DFT results

hexagonal La₂O₃ in P3̄m1, trigonal, complex of N on the O site and Ge on the La site
functional: HSE06
remark: Ge_La–N_O(+8) may not be converged; shallow levels aren't counted
most positive stable charge state: 8 e

BaNb2O6 in Pmma, (010) surface, ending in half a plane of BaO2 over Nb2O4
functional: r²SCAN
perpendicular relaxation of the outermost barium atoms away from the slab's central plane: -0.09 Å
perpendicular relaxation of the outermost oxygen atoms away from the slab's central plane: 0.12 Å